gas-phase CH3OH oxidative addition to the (acac)Cu fragment giving (acac)CuH(CH3O), acac: acetylacetonate by ωB97X-D3(BJ) (remark: a species has a lower, rearranged form) → distance in the product between the formerly bonded O and H atoms 2.09 angstrom, Mayer bond order of the broken O-H bond in the product 0.08, Cu-O distance in the product (new bond) 1.76 angstrom, BO_Mayer(Cu–O) of the new bond in the product 0.95, Cu-H distance in the product (new bond) 1.41 angstrom, BO_Mayer(Cu–H) of the new bond in the product 0.81
surface-fluorinated rutile GeO2(110) with F in terminal (5.6 nm⁻²) and bridging (5.6 nm⁻²) sites, plus 2 F in place of each of 0.9 O atoms per nm², reaction O(surface) + F2(g) → 2 F(surface) + 1/2 O2(g), 1.07 nm² supercell by RPBE//r²SCAN+rVV10 (remark: not checked against measurements; a rebuilt layer, which a real surface needn't reach; sensitive to the slab's thickness) → mean differential reaction energy over the range from zero to this coverage -3.06 eV
K interstitial in a-Ni55W45, seeded in the largest open-volume sites and relaxed, site-averaged by RPBE on r²SCAN geometries (remark: not checked against measurements; a learned potential made the glass; other atoms move most in some hops) → transition-state solution energy for the easiest hop, relative to bulk potassium 7.44 eV
Sn diffusion within the Σ5 symmetric tilt grain boundary with (310) boundary plane and [001] tilt axis in fcc Rh by RPBE (remark: the same calculation in r2SCAN missed its lab check) → Sn_Rh–V_Rh pair migration barrier along [001] 1.27 eV, Sn_Rh–V_Rh pair migration barrier along [1-30] 1.28 eV, E_m(Sn_i) along [001], interstitial or interstitialcy 1.29 eV
α-SnO (P4/nmm), Ga on Sn's site by DD-RSH-CAM (remark: an unsure finite-size correction; may be too deep; a charge may not be stable; the host's gap may be too wide; a less sure level; this method missed its lab check) → (+/0) CTL above the VBM 0.09 eV
4H-silicon carbide (P6_3mc, no. 186), Au interstitial (Au_{i}), 4H polytype, charge +2, spin 1/2, about Cs symmetry, nucleus: C with 4 Si at 1.86 to 1.89 Å, 2.85 Å from the atom with the most spin, mean of 2 alike by DD-PBE0 on HSE06 geometries → isotropic HFCC for ¹³C 9.87 MHz, axial component b of the carbon-13 hyperfine tensor (A∥ = a + 2b) 5.10 MHz, net unpaired spin inside the atomic Voronoi polyhedron 0.045 electrons
bare α-quartz SiO2(0001) surface closed by Si–O–Si bridges, C atom (bonded to 3 H and Al; one of 2 alike) of intact adsorbed AlMe2Cl, coverage = 0.70/nm2 by r²SCAN ΔSCF on r²SCAN+rVV10 geometries (remark: its lab check passed, but had no case like this) → C 1s BE (vs. E_vac of the adsorbate-free surface, one-point calibration to experiment) 288.47 eV
amorphous InGaZnO4, O atom (bonded to 3 In and 1 Ga; to 2 In and 1 Ga without the defect; 3.33 Å from the defect) at interstitial H (charge +1; as a hydroxyl; nearest metals Ga at 2.6 Å, In at 2.7 Å, In at 2.7 Å, Ga at 3.0 Å and Zn at 3.4 Å) by LAK on r²SCAN geometries (remark: such values missed their lab check; a learned potential made the glass; includes a lasting rearrangement of the glass) → electric quadrupole coupling constant C_Q of the O-17 nucleus 3.30 MHz
molybdenum (Mo) (Im-3m, no. 229), ordered alloy with bismuth at a site fraction x = 1/16 on the molybdenum sublattice, Mo15Bi (Pm-3m), neutral cell, [100] uniaxial tension with lateral and shear stresses relaxed by r2SCAN → tensile stress (true) at 13.5% extension 22.2 GPa, tensile stress (true) at 15% extension 22.0 GPa, tensile stress (true) at 17.5% extension 20.5 GPa
β-silicon nitride, substitutional Hf on the Si site complexed with substitutional Mg on the Si site (HfSi–MgSi), charge -1, spin 1/2, about Cs symmetry, nucleus: Si with 4 N at 1.64 to 1.77 Å, 3.43 Å from the atom with the most spin, mean of 2 alike by PBEsol on HSE06 geometries (remark: the isotropic part lacks core polarization) → ²⁹Si isotropic hyperfine coupling constant 4.13 MHz, b(²⁹Si) (A∥ = a + 2b) -0.44 MHz
unsupported 6-cation-layer slab model of the rutile (P42/mnm) TiO2 (110) surface, 2×1 cell, bare, 1 Ba_Ti + 1 V_O per 38 Å² cell, dopants in the second cation layer by r²SCAN+rVV10 (remark: not checked against measurements) → mean effective co-ordination number of barium 10.4, average bond length around barium 2.820 angstrom, mean Bader charge q_B of barium 1.63 e, nearest oxygen vacancy–barium distance 0.32 angstrom, average bond vector change in regions remote from the dopants 0.05 angstrom
amorphous gallium zinc oxide with an atomic Ga:Zn ratio of 1:1, O atom (bonded to 2 Ga and 1 Zn; 3.59 Å from the defect) at an O vacancy (charge +2; the missing O was bonded to 1 Ga and 3 Zn; nearest metals Ga at 2.2 Å, Zn at 2.7 Å, Zn at 2.8 Å, Zn at 2.8 Å and Zn at 3.1 Å) by HSE06 on r²SCAN geometries (remark: such values missed their lab check; a learned potential made the glass; includes a lasting rearrangement of the glass) → electric quadrupole coupling constant C_Q of the O-17 nucleus 5.48 MHz
ordered Mg0.125Zn0.875Se (F-43m, no. 216), Cu interstitial (Cu_{i}), atomically ordered alloy by r²SCAN with HSE06 band edges + a hydrogenic model with r²SCAN's band mass (remark: a lower state may be missing; less sure for a partly filled d or f shell; the host's gap may be too narrow) → (+/0) CTL above the VBM 2.47 eV, donor ionization energy (+/0) 0.02 eV
amorphous In-Ga-Zn oxide (In:Ga:Zn = 1:4:1), O atom (bonded to 2 Ga and 2 Zn at 1.86 to 2.22 Å), defect-free, quenched sample 5 by r2SCAN (remark: such values missed their lab check; a learned potential made the glass) → electric quadrupole coupling constant C_Q of the O-17 nucleus 3.81 MHz, electric-field-gradient (EFG) asymmetry η 0.56
pentatitanium trisilicide (Ti5Si3) (P6_3/mcm, no. 193), vacancy-mediated migration of Fe, Ti-site species + V_Ti pair, chemical-potential range cut off by elemental precipitation or spontaneous vacancies, stability against other compounds not imposed by r2SCAN (remark: this method missed its lab check; a lower path may be missing; diffusion in real samples may be far faster) → diffusion activation energy at the equilibrium vacancy concentration under Ti-rich conditions 5.55 eV, diffusion activation energy at the equilibrium vacancy concentration under Si-rich conditions 4.25 eV
inward migration of chlorine at the Al/Rh-terminated (110) surface of RhAl, θ = 1.3 Cl atoms nm⁻², penetration from the preferred surface site to the preferred site 2.15–4.3 Å deep by rev-vdW-DF2 + harmonic transition-state theory (remark: not checked against measurements; the saddle leads to a state with a displaced host atom) → decadic logarithm of the 200 °C rate coefficient in s⁻¹ -74.3, decadic logarithm of the 300 °C rate coefficient in s⁻¹ -59.2, decadic logarithm of the 400 °C rate coefficient in s⁻¹ -48.7